Simulation summary

Formula & Symmetry & Case & Theory & Density of states within about 0.4 eV of the Fermi level [states/eV per atom] \\
\hline
Mg3Au & P63/mmc & Hg substituting for Au, 1 in 8 & GGA-PBEsol & 0.287 \\